Pb2SSe (space group P3m1) | GGA-PBEsol | mean electron mass: 0.27 m_e
Fe$_2$Co$_5$Ni (space group I4/mmm, #139), uniaxially strained by -1% along [001] | HSE (remark: doubtful: the cells may be in different spin or electronic states, so their differences needn't come from the stated change) | net moment: 2.03 μB/atom
Cd$_7$S$_2$SeTe$_4$ (space group R3m, #160) | r²SCAN | density: 6.794 g/cm³ | mean distance to the nearest neighbour: 2.898 Å | lattice constant a: 4.133 Å | lattice constant c: 71.41 Å
Fe$_5$Co$_2$Sn (space group I4/mmm, #139) | MS-B86bl | net moment: 2.14 μB/atom